Computed values

intermetallic Pt<sub>2</sub>MnGa (space group Fm-3m, No. 225); WC; V/N 15 Å3/atom
Cs2RuCl2Br4 (space group I4/mmm, #139); PBEsol+SOC; net magnetic moment μ 0.2 μB per atom
barium aluminum oxide BaAl<sub>2</sub>O<sub>4</sub> (space group P6<sub>3</sub>22, No. 182); mBJ; calculated min. direct gap 6.536 eV; vs observed: BaAl2O4 (P63): band gap 5.8 eV (approximate)
NiIr2Se4 (space group C2/m); BEEF-vdW; ΔH<sub>f</sub> -0.1 eV/atom
intermetallic Nb<sub>2</sub>MoCu (space group P4/mmm, No. 123); HSE12s; calculated band gap 0.0 eV
intermetallic HfPtMn (space group I4mm, No. 107); r²SCAN; bulk modulus 145 GPa
intermetallic Pd<sub>7</sub>Ag<sub>4</sub> (space group C2/m, No. 12); GGA-PBEsol; V/N 15 Å3/atom
intermetallic ScCuZnAl (space group F-43m, No. 216); MACE-MPA-0 (machine-learned potential) (remark: without LO-TO splitting); highest phonon wavenumber at q = 0 (without LO–TO splitting) 250 cm⁻¹
yttrium carbide Y<sub>3</sub>C (space group R-3m, No. 166); r²SCAN; lattice constant a 3.600 Å; c 27.55 Å; ρ 4.490 g/cm3; nearest-neighbor distance averaged over all atoms 2.759 Å
Ga<sub>2</sub>Sb<sub>2</sub>Te<sub>5</sub>Se (space group P1, No. 1); GGA-PBEsol; calculated band gap 0.6 eV
Zn<sub>4</sub>S<sub>3</sub>Se (space group P3m1, No. 156); GGA-PBEsol; ρ 4.522 g/cm3; nearest-neighbor distance averaged over all atoms 2.335 Å; lattice constant a 3.834 Å; c 12.60 Å; mean distance between the zinc site and the 4 closest atoms 2.353 Å
γ′-Co<sub>4</sub>N, +1.5% biaxial strain in the (001) plane; PBEsol+SOC; net magnetic moment μ 1.2 μB per atom
titanium niobium telluride Ti<sub>2</sub>NbTe<sub>4</sub> (space group C2/m, No. 12); HSE (remark: doubtful: the run may have ended in a false, metastable or unconverged electronic or spin state); largest atomic spin magnetic moment 1.006 μB
hafnium zirconium oxide Hf<sub>3</sub>ZrO<sub>8</sub> (space group P-4m2, No. 115); GGA-PBEsol; lattice constant a 3.561 Å; c 10.29 Å; ρ 9.611 g/cm3; nearest-neighbor distance averaged over all atoms 2.062 Å; shortest Zr nearest-neighbour distance 2.070 Å; maximum distance from Zr to its first-shell neighbors 2.070 Å
gallium indium aluminum nitride GaIn<sub>3</sub>AlN<sub>5</sub> (space group R3m, No. 160), -1.5% uniaxial strain along [11-20]; GGA-PBEsol; total energy per atom referenced to zero strain 1.763 meV/atom; uniaxial stress σ (positive in tension) -2.781 GPa
lanthanum nickel hafnium oxide La<sub>2</sub>NiHfO<sub>6</sub> (space group R-3, No. 148); HSE (remark: not the ground state); net magnetic moment μ 0.2 μB per atom
Sc3PBi2 (space group P-3m1); SevenNet-0 (machine-learned potential); single-crystal elastic constant C44 29.12 GPa; Poisson's ratio (Voigt–Reuss–Hill average) 0.366; polycrystalline longitudinal sound velocity 3.859 km/s; polycrystalline transverse sound velocity 1.773 km/s; Debye temperature (elastic) 205.5 K
Cr4BC (space group I422), -0.8% biaxial strain in the (001) plane; r²SCAN; V/N 9 Å3/atom
Ba<sub>4</sub>Al<sub>6</sub>O<sub>12</sub>Te (space group I-43m, No. 217); MACE-MPA-0 (machine-learned potential); G<sub>Hill</sub> 39.54 GPa; VRH-averaged elastic modulus E 102.2 GPa; single-crystal elastic constant C11 121.7 GPa; single-crystal elastic constant C12 62.23 GPa; single-crystal elastic constant C44 47.86 GPa; Poisson's ratio (Voigt–Reuss–Hill average) 0.292
Ti2MoSn (space group P42/mmc); r²SCAN; V/N 17 Å3/atom
Pt2Pd3Cu (space group P4/mmm); EAM (force field) (remark: without LO-TO splitting); highest phonon wavenumber at q = 0 (without LO–TO splitting) 222 cm⁻¹
EuNi4Sb2 (space group R-3m); HSE; net magnetic moment μ 1.2 μB per atom
manganese cobalt indium nitride Mn<sub>2</sub>CoInN (space group P4/mmm, No. 123); GGA-PBEsol; density of states N(E) averaged over approximately E<sub>F</sub> ± 0.2 eV 0.920 states/eV per atom; spin polarization around the Fermi energy -17.59 %; largest atomic spin magnetic moment 1.577 μB; spin-orbit-induced magnetic anisotropy energy (positive for an easy axis) 0.010 meV/atom; MAE density (easy axis if positive) 0.141 MJ/m³; orbital moment m<sub>orb</sub> of the most strongly magnetic element 0.009 μB
sodium cadmium bromide NaCdBr<sub>3</sub> (space group R-3, No. 148); r²SCAN; single-crystal elastic constant C33 34.48 GPa; single-crystal elastic constant C44 9.41 GPa; Poisson's ratio (Voigt–Reuss–Hill average) 0.339; polycrystalline longitudinal sound velocity 2.968 km/s; polycrystalline transverse sound velocity 1.464 km/s; Debye temperature (elastic) 158.9 K